Formula	Case	Functional	Remark	Quadrupole coupling C_Q of ¹⁷O [MHz]
amorphous InGaZnO4 (cooled at 3 K/ps)	O atom (bonded to 2 In and 1 Ga; 2.92 Å from the defect) at interstitial H (charge -1; as H on metal; nearest metals Ga at 1.6 Å, Zn at 2.0 Å, Ga at 2.7 Å, Ga at 2.8 Å and Zn at 3.0 Å)	HSE06 on r²SCAN geometries	such values missed their lab check; a learned potential made the glass; usually not the lowest form at this charge	5.53